Computed values

At the HSE06 on r²SCAN+rVV10 geometries level, Si-doped 180° (110) domain wall (Si on the Hf site) in the polar orthorhombic Pca2_1 phase of HfO2 (with the tetragonal pattern reversed and the polar layers in register, charge 0, defect at (0, 0, 0) of the non-polar parent's cell, one defect per 73 Å² of wall) (remark: not checked against measurements) shows an abs(E_domain 1 − E_domain 2) of the defect of 0.002 eV.
At the RPBE ΔSCF on r²SCAN+rVV10 geometries level, a Cl atom (bonded to 2 Al and 2 Ru of the surface) of reacted PCl3 (split into P (on Al and Ru) and 3 × Cl (on Al and Ru)) on bare (110) face of RuAl (coverage 1.00 per nm²) (remark: its lab check passed, but had no case like this; other products may be lower) shows a binding energy of the Cl 2p3/2 photoemission line (zero at the Fermi level, calibrated using one measured line) of 198.96 eV.